The (111) surface plane of vacancy-ordered double perovskite cesium hexabromostannate (t_film = 12.5 Å) was studied in vdW-DF-cx, where its ionisation energy equals 6.03 eV.
The (010) surface of Mg2Be4P3N (Cm) (5.3 Å film) was studied in PBEsol, where its EA equals 4.21 eV.
KNa2AuO (P4/mmm) was studied in PBE, where its mean atomic volume equals 23.0 Å3/atom.
Pt4Se4Te3S (P3m1) was studied in vdW-DF2 (remark: doubtful: it includes the strain energy of another functional's geometry), where its ΔEf equals -0.07 eV/atom.
Within PBE0@PBE, α-LiSiNO is found to have a calculated widest band gap in the vicinity of the Fermi level of 7.819 eV and a calculated HOMO-LUMO gap of 7.819 eV.
An isolated sheet of Zn2PBr (R3m) (2L) was studied in PET-OMAD-S+D3(BJ) (machine-learned potential), where its cleavage energy Ecl equals 0.45 J/m^2.
Within PBE, Ge_Sb in half-Heusler ScNiSb (on 1 of 8 sublattice sites) is found to have a substitution energy of 0.65 eV.
Within optB88-vdW, antimonselite (antimony selenide) is found to have a hole effective mass (harmonic mean over directions) of 0.453 mₑ.